Computed values

transition-state theory on rev-vdW-DF2//r2SCAN+rVV10 run on dehydrated amorphous SiO2 with 1.4 free OH groups per nm² and strained, exposed Si atoms, PCl3 adsorbed, 1.45 nm² of surface per supercell (remark: not checked against measurements; one patch of a glass that a learned potential made; the slab has a lower form) finished: Arrhenius activation energy of molecular desorption at 250 °C = 0.42 eV, log10 of the molecular desorption rate constant in s⁻¹ at 150 °C = 11.0, log10 of the molecular desorption rate constant in s⁻¹ at 250 °C = 12.0, log10 of the molecular desorption rate constant in s⁻¹ at 350 °C = 12.7, log10 of the molecular desorption rate constant in s⁻¹ at 450 °C = 13.1
transition-state theory on r2SCAN+rVV10 run on amorphous Si3N4 with 4.3 NH2 and 4.3 NH per nm², carrying the product of Mo(CO)6 → Mo(CO)5* + CO, H2 adsorbed, 1.16 nm² of surface per supercell (remark: not checked against measurements; one patch of a glass that a learned potential made; the slab has a lower form) finished: Arrhenius activation energy of molecular desorption at 250 °C = 0.00 eV, log₁₀ of the Arrhenius prefactor for desorption of the intact molecule, in s⁻¹, at 250 °C = 12.8, log10 of the molecular desorption rate constant in s⁻¹ at 150 °C = 12.8, log10 of the molecular desorption rate constant in s⁻¹ at 250 °C = 12.8, log10 of the molecular desorption rate constant in s⁻¹ at 350 °C = 12.8, log10 of the molecular desorption rate constant in s⁻¹ at 450 °C = 12.8